{"formula": "amorphous In-Ga oxide (In:Ga = 2:1)", "case": "O atom (bonded to 1 In and 3 Ga; to 1 In and 2 Ga without the defect; 2.85 Å from the defect) at interstitial H (charge -1; as H on metal; nearest metals Ga at 1.5 Å, In at 2.5 Å, Ga at 2.6 Å, Ga at 3.1 Å and In at 3.4 Å)", "xc": "r2SCAN", "remark": "not checked against measurements; a learned potential made the glass; usually not the lowest form at this charge; includes a lasting rearrangement of the glass; without the cell's charged background, about 0.2 eV higher per unit of positive charge; with the core hole its sign may differ", "initial-state O 1s core-level shift (CLS) from the mean O binding energy in the defect-free film [eV]": 0.52, "initial-state chemical shift of the O 1s XPS binding energy from the same atom's defect-free value [eV]": 0.09}
{"formula": "homogeneous gas reaction in which TiH2Cl2 and AlH3 swap ligands to yield TiH3Cl and AlH2Cl", "xc": "ωB97M-V//ωB97X-D3(BJ)", "remark": "not checked against measurements", "298 K reaction enthalpy [kJ mol⁻¹]": 38.9, "ΔG of reaction at 100 °C and 1 bar [kJ mol⁻¹]": 35.6, "ΔG of reaction at 200 °C and 1 bar [kJ mol⁻¹]": 34.5, "ΔG of reaction at 300 °C and 1 bar [kJ mol⁻¹]": 33.4, "ΔG of reaction at 400 °C and 1 bar [kJ mol⁻¹]": 32.2}
{"formula": "amorphous In-Ga-Zn-O (In:Ga:Zn = 1:4:1)", "case": "O atom (bonded to 3 Ga; 3.43 Å from the defect) at interstitial H (charge +1; as a hydroxyl; nearest metals Ga at 2.4 Å, Ga at 2.4 Å, Ga at 2.8 Å, Zn at 2.9 Å and Ga at 3.0 Å)", "xc": "LAK on r2SCAN geometries", "remark": "such values missed their lab check; a learned potential made the glass", "C_Q (e²qQ/h) of ¹⁷O [MHz]": 2.58}
{"formula": "hydrogen-terminated silicon (110) surface with a single hydrogen atom on every outermost silicon atom", "case": "ordered monolayer of the alkene C12H7F17 (Si-H* + R-CH=CH2 → Si-CH2CH2R*, R = 1H,1H,2H,2H-perfluorodecyl), molecular coverage 2.39 nm⁻², 1 per periodic cell", "xc": "optB88-vdW on rev-vdW-DF2 geometries", "remark": "this kind of calculation missed its lab check; such changes were mostly too negative", "coating-induced work function change Δφ from the vacuum level shift under flat-band conditions [eV]": -0.24}
{"formula": "anatase TiO2", "sg": "I4_1/amd, no. 141", "case": "point defect Ni_Ti, spin-1 defect with charge -2, near-D2d geometry", "xc": "HSE06", "total spin-up minus spin-down population of the Ni atoms [electrons]": 1.74, "total spin-up minus spin-down population of the O atoms [electrons]": 0.20, "total spin-up minus spin-down population of the Ti atoms [electrons]": 0.06}
{"formula": "antipolar o-ZrO2 (Pbca) with 12.5% Pr cation substitution compensated by 3.12% vacancies on the O sublattice", "case": "cell and ions relaxed to zero stress, single Zr28Pr4O62 SQS cell", "xc": "r2SCAN+rVV10", "remark": "not checked against measurements; the polar phase is strongly distorted", "ΔE vs. Pca2_1 [meV per formula unit]": 3.4}
{"formula": "splitting of surface-bound N2O into surface-bound NO and N on the iridium (111) surface already carrying 1.9 cyclopentadienyl ligands per square nanometer", "case": "simulation cell of 1.61 nm² in the surface plane", "xc": "optB88-vdW//rev-vdW-DF2", "remark": "not checked against measurements; the layer rearranges into a lower form than its reference; the layer has a lower arrangement that the search missed", "reaction energy at infinite separation of the adsorbed species [eV]": -0.96}
{"formula": "amorphous In-Ga-Zn-O (In:Ga:Zn = 3:2:1)", "case": "In atom (bonded to 6 O; 3.16 Å from the defect) at interstitial H (charge -1; as H on metal; nearest metals In at 1.8 Å, In at 2.2 Å, Zn at 2.8 Å, In at 3.2 Å and Ga at 3.4 Å)", "xc": "r2SCAN", "remark": "such values missed their lab check, which had only other elements; a learned potential made the glass; usually not the lowest form at this charge", "¹¹⁵In quadrupole coupling C_Q (eQV_zz/h) [MHz]": 156, "asymmetry η_Q of the quadrupole coupling tensor": 0.89}
{"formula": "TiSi", "sg": "Pnma", "case": "stoichiometric crystal", "xc": "PBEsol + transition-state theory with r2SCAN vibrations", "remark": "the same calculation in r2SCAN missed its lab check on diffusion in compounds; leaves out a mechanism that could be faster; a lower path may exist", "lg D of Ti parallel to c at 100 °C, mass-transport diffusivity rather than tracer diffusivity, D in cm² s⁻¹": -78.7, "lg D of Ti parallel to c at 300 °C, mass-transport diffusivity rather than tracer diffusivity, D in cm² s⁻¹": -50.9, "lg D of Ti parallel to c at 400 °C, mass-transport diffusivity rather than tracer diffusivity, D in cm² s⁻¹": -43.2}
{"formula": "cubic Mo", "sg": "Im-3m, no. 229", "case": "complex of an interstitial O atom and a substitutional P_Mo defect, 108-site cell, 2.81 Å separation, no common host neighbours, O with 5 Mo neighbours", "xc": "r2SCAN", "off-center displacement of P [Å]": 0.36}
{"formula": "HfZrO4", "sg": "Pc, no. 7", "case": "V_O-Sc_Hf associate, O site, 2 Hf + 1 Zr neighbours at a mean 2.11 Å, net moment 1 μB at charge +2 and 0 μB at charge +1", "xc": "HISS", "remark": "the host itself traps this carrier about as well; this method missed its lab check", "transition level ε(+2/+1) measured from the VBM [eV]": 0.95, "transition level ε(+2/+1) measured down from the CBM [eV]": 5.55}
{"formula": "the gas-phase dissociation BBr3(NHMe2) → BBr2(NHMe2) + Br", "xc": "PBE0-D3(BJ)//ωB97X-D3(BJ)", "remark": "not checked against measurements", "bond dissociation energy at 0 K [eV]": 4.05}
{"formula": "SiCl4(ads) → SiCl3(ads) + Cl(ads) on Si-terminated Mo3Si(110), CO-precovered at 3.0 nm⁻²", "case": "simulation cell of 1.35 nm² in the surface plane", "xc": "RPBE//rev-vdW-DF2", "remark": "any barrier to entering the layer is left out; DFT didn't follow the whole path", "transition-state energy relative to the gas-phase reactant [eV]": 1.00}
{"formula": "Nb diffusion along the Σ5 (310)[001] symmetric tilt grain boundary in fcc Rh", "xc": "PBEsol", "remark": "the same calculation in r2SCAN missed its lab check", "migration energy of the Nb–vacancy pair on Rh sites along [001] [eV]": 1.23, "migration energy of the Nb–vacancy pair on Rh sites along [1-30] [eV]": 1.35, "migration activation energy E_m of interstitial(cy) Nb parallel to [1-30] [eV]": 0.90}
{"formula": "CuAu-I ordered InGaAs2", "case": "V_Ga-S_As associate, alternating In and Ga (001) layers (actual alloy largely disordered), q = -2, point group Cs", "xc": "HSE06 at r2SCAN's lattice", "S-Ga bond distance at the defect in the 64-site cell with one k-point [Å]": 2.364}
{"formula": "SiHCl3 on Co/Si-terminated CoSi(100) with 4.3 preadsorbed PF3 per nm²", "case": "simulation cell of 1.17 nm² in the surface plane", "xc": "optB88-vdW//rev-vdW-DF2", "remark": "the same calculation in rev-vdW-DF2 missed its lab check on clean surfaces; an adsorbed state may be short-lived", "E_ad (negative = bound) [eV]": -0.81}
{"formula": "gaseous Fe(C2Me2)(CO)3", "case": "name: (2-butyne)tricarbonyliron", "xc": "G0W0@ωB97X-D3(BJ)//ωB97X-D3(BJ)", "remark": "not checked against measurements", "binding energy of occupied level 13 counted down from the HOMO, degenerate levels counted once [eV]": 16.3, "binding energy of occupied level 14 counted down from the HOMO, degenerate levels counted once [eV]": 16.4, "binding energy of occupied level 15 counted down from the HOMO, degenerate levels counted once [eV]": 18.6, "binding energy of occupied level 16 counted down from the HOMO, degenerate levels counted once [eV]": 19.1, "binding energy of occupied level 17 counted down from the HOMO, degenerate levels counted once [eV]": 21.8, "binding energy of occupied level 18 counted down from the HOMO, degenerate levels counted once [eV]": 23.7}
{"formula": "cubic SrTiO3", "sg": "Pm-3m, no. 221", "case": "point defect Pb_Ti", "xc": "r2SCAN", "Bader charge on Pb for defect charge state q = 0 [e]": 2.24, "Bader charge on Pb for defect charge state q = -2 [e]": 1.41}
{"formula": "tetragonal Ti2CN", "sg": "I4_1/amd, no. 141", "case": "vacancy-mediated K diffusion, ordered alloy, substitutional on the Ti site, paired with a Ti vacancy", "xc": "RPBE on r2SCAN geometries", "remark": "not checked against measurements; activation energies built on it missed their lab check", "migration barrier in all three dimensions [eV]": 4.58, "highest transition-state energy among the impurity hops, referenced to the ground-state impurity–vacancy complex [eV]": 2.87}
{"formula": "reaction Sc(MeCp)3* → Sc(cyclo[C(CH2)CHCHCHCH])(MeCp)2* + H* on Al/Sc-terminated Al3Sc(111) precovered with 10.3 Sc per nm²", "case": "simulation cell of 2.03 nm² in the surface plane", "xc": "optB88-vdW//rev-vdW-DF2", "remark": "the same calculation in rev-vdW-DF2 missed its lab check on clean surfaces' barriers; the surface itself rearranges; only an estimate, as no saddle converged; a reactant or product has no intact minimum; it binds differently on the clean surface", "E_TS(covered) − E_TS(clean), both relative to the gas phase [eV]": -3.16}
{"formula": "adsorbate-free AlN(10-10)", "case": "reaction H2 → H* + H* (dissociative adsorption), 0.93 nm² slab cell", "xc": "HSE06-D3(BJ)//r2SCAN+rVV10", "remark": "r2SCAN+rVV10 missed its lab check on barriers", "E_a from the adsorbed state [eV]": 0.03, "ΔE_TS with reactants at infinite separation as reference [eV]": -0.29, "ΔE‡_rev [eV]": 1.17}
{"formula": "In-Zn-O in the amorphous phase (In:Zn at. ratio 1:2)", "case": "O atom (bonded to 1 In and 3 Zn; 3.18 Å from the defect) at an O vacancy (charge +2; the missing O was bonded to 2 In and 1 Zn; nearest metals In at 2.1 Å, Zn at 2.2 Å, In at 2.3 Å, Zn at 2.6 Å and Zn at 3.2 Å)", "xc": "LAK on r2SCAN geometries", "remark": "such values missed their lab check; a learned potential made the glass", "C_Q (e²qQ/h) of ¹⁷O [MHz]": 2.11}
{"formula": "SnF4(001)", "case": "reaction SnI3* + F* + HI(g) → SnI4* + HF(g) at a top Sn atom (originally bonded to 6 F), 1.65 nm² cell", "xc": "HSE06-D3(BJ)//r2SCAN+rVV10", "remark": "not checked against measurements; a state may be metastable", "reaction energy of ligand uptake [eV]": -0.45}
{"formula": "Pd in place of one Ni atom 0.2 Å below the Al/Ni-terminated NiAl(110) surface", "xc": "r2SCAN+rVV10 on rescaled rev-vdW-DF2 geometries", "remark": "the same calculation in rev-vdW-DF2 missed its lab check on pure metals", "Pd_Ni defect formation energy (μ_Pd from solid Pd, μ_Ni from ferromagnetic bulk Ni) [eV]": -0.76, "energy change on moving the impurity to this site from an equivalent site 4.2 Å below the surface [eV]": -0.60}
{"formula": "Ge on Ga's site with added H near the interface of Si3N4 on the polar faces of GaN", "case": "3.2 Å inside GaN from interface 1, Si3N4/GaN on the (0001) Ga face", "xc": "r2SCAN", "remark": "one site in one model; the passivant doesn't stay bonded at the defect; not checked against measurements", "binding energy of H in the p-type limit (E_F at the GaN VBM, free-atom reference, positive if bound) [eV]": 2.64, "H removal energy referenced to the free atom at E_F = (E_c + E_v)/2 of GaN (positive if bound) [eV]": 1.46}
{"formula": "the reaction Zr(cyclo[C(CH2)CHCHCHCH])(CH3O)(MeCp)(CH3)* → Zr(CH3O)(MeCp)(CH3)* + cyclo[C(CH2)CHCHCHCH]* on Si-terminated ZrSi2(021) (axes c < a < b)", "xc": "rev-vdW-DF2", "remark": "this method puts whole depositions too far uphill", "reaction energy at infinite separation of the adsorbed species [eV]": -1.09}
{"formula": "selenium vacancy with an added chlorine atom near the interface of amorphous HfO2 on monolayer WSe2", "case": "1L-WSe2 side of interface 1, defect-interface separation 1.6 Å", "xc": "r2SCAN+rVV10", "remark": "one site in one model; shallow levels aren't counted; its depth differs with its charge", "lowest-energy charge state when the Fermi level lies at the monolayer WSe2 valence-band edge [e]": 1, "energetically most favourable defect charge with the Fermi level at the CB edge of a single WSe2 layer [e]": -2}
{"formula": "monoclinic Ga2O3", "case": "point defect Ni_i, 1 × 10^20 defects per cm^3, each with charge +2 and 2 unpaired electrons, no phonon scattering by free carriers", "xc": "HSE06 (partly with r2SCAN force constants) + T-matrix and Boltzmann transport", "remark": "the same calculation in r2SCAN missed its lab check on dopants that give free carriers; the defect's scattering is probably a little low; leaves out scattering by the defect's spin or reorientation", "mean phonon scattering rate at 1.5 THz due solely to defect-induced IFC changes [ns⁻¹]": 5.8, "mean phonon scattering rate at 2 THz due solely to defect-induced IFC changes [ns⁻¹]": 23, "mean phonon scattering rate at 3 THz due solely to defect-induced IFC changes [ns⁻¹]": 130, "mean phonon scattering rate at 4 THz due solely to defect-induced IFC changes [ns⁻¹]": 160, "mean phonon scattering rate at 6 THz due solely to defect-induced IFC changes [ns⁻¹]": 160}
{"formula": "selenium-doped GaAlAs2 (P-4m2) containing 3.4×10²⁰ cm⁻³ of substitutional Se_As (1.56% of that sublattice)", "case": "ordered alloy, neutral dopants in a periodic supercell, undoped r2SCAN lattice parameters, without SOC", "xc": "LAK on r2SCAN geometries", "remark": "the same calculation in HSE06 missed its lab check", "computed doping-induced change in the separation of the host-like conduction and valence band edges [eV]": -0.016}
{"formula": "In-P bond breaking by acid hydrolysis (H3O⁺, aqueous) in the In(OH)2(H2O)-PH2 cluster model of InP", "case": "1 M etchant, +6 explicit H2O, hydrolytic cleavage", "xc": "r2SCAN-D4/SMD//B3LYP-D4", "remark": "this method missed its lab check; includes the metal's uptake of water; the metal may hold too few waters", "reactant-complex free energy at 25 °C, referenced to the free reactants [kJ mol⁻¹]": -53.8, "relative Gibbs free energy of transition state 1 (H transfer, 25 °C, separated reactants = 0) [kJ mol⁻¹]": 18.0, "free-energy change at 25 °C from the separated reactants to the intermediate with the bond unbroken and no new group besides water on the metal [kJ mol⁻¹]": -34.1, "Gibbs free energy change from the separated reactants to the product complex at 25 °C [kJ mol⁻¹]": -35.8}
{"formula": "bond-breaking attack by aqueous H2O2, whose O–O bond stays intact, on the Y–O bond of the Y-silicate model cluster Y(OH)2(H2O)–OSi(OH)3", "case": "3 extra explicit H2O, [etchant] = 1 M, incoming ligand coordinates to the metal first", "xc": "r2SCAN-D4/SMD//B3LYP-D4", "remark": "this method missed its lab check; includes the metal's uptake of water; the metal may hold too few waters; forms with a further bridge, which can be much lower, were left out", "ΔG‡(TS1) vs. separated reactants (Y–O formation + H transfer, 25 °C) [kJ mol⁻¹]": -44.7, "Gibbs free energy change from the separated reactants to the bond-intact intermediate bearing a new non-water ligand on the metal center at 25 °C [kJ mol⁻¹]": -68.4, "ΔG of TS2 vs. separated reactants (Y–O cleavage, 25 °C) [kJ mol⁻¹]": -38.0}
{"formula": "cubic C", "sg": "Fd-3m, no. 227", "case": "C_i-Ge_C associate, charge -1, spin 1/2, about Cs symmetry, nucleus: C with 3 C at 1.33 to 1.40 Å, part of the defect and with the most spin", "xc": "r2SCAN on HSE06 geometries", "remark": "in a test radical the isotropic part was over 25% off the all-electron value", "¹³C isotropic hyperfine parameter a_iso [MHz]": 127, "¹³C anisotropic hyperfine parameter b (A∥ = a + 2b) [MHz]": 80.6}